First-principles data

## MnFeTi2O6 (#146)
RPBE results
remark: not the ground state
near-Fermi-level density of states (DOS, window half-width ≈ 0.2 eV): 0.392 states/eV per atom
spin polarization near the Fermi level: -77.87 %
largest on-site spin moment: 4.220 μ_B